DFT results

Q: What does r2SCAN+rVV10 give for CsScP2Se4S3 in C2?
A: The average electron effective mass is 0.66 mₑ.

Q: What does r2SCAN+rVV10 shifted to the HSE06 gap give for CeCl6F2 in P-1?
A: The zero-frequency electronic refractive index is 2.04, the high-frequency dielectric constant is 4.16, the n(589 nm) is 2.30, the optical birefringence (λ → ∞) is 0.688, the birefringence at 589 nm is 0.856 and the optical absorption edge at 1 μm⁻¹ (direct transitions only) is 1.99 eV.

Task: estimate the HSE06 result for RuAl3 intermetallic in P42/mnm.
Answer: calculated lowest direct bandgap 1.24 eV and bandgap calculated with spin–orbit coupling (SOC) 0.48 eV

Task: estimate the r2SCAN shifted to the HSE06 gap result for Cs2Th(BO3)2 in R-3m.
Answer: optical absorption edge at 1 μm⁻¹ (direct transitions only) 6.59 eV, calculated absorption onset relative to the band gap 0.79 eV, optical absorption edge at 10 μm⁻¹ (direct transitions only) 7.05 eV, direct absorption coefficient at 589 nm 0.00 per μm and limiting efficiency of a 0.5-micrometre-thick solar cell based on the direct absorption spectrum 0.0 %